r2SCAN on HSE06 geometries run on β-Ga2O3, Ag-on-Ga substitution (Ag(Ga)), charge 0, spin 1, on the Ga site with 6 O at a mean 2.00 Å, about Cs symmetry, nucleus: O with 2 Ga at 1.83 to 1.93 Å and 1 Ag at 2.11 Å, 2.11 Å from the atom with the most spin, mean of 2 alike (remark: in a test radical the isotropic part was over 25% off the all-electron value) finished: isotropic hyperfine interaction with the oxygen-17 nucleus = -37.7 MHz, axial component of the ¹⁷O hyperfine tensor, (A∥ − A_iso)/2 = -18.9 MHz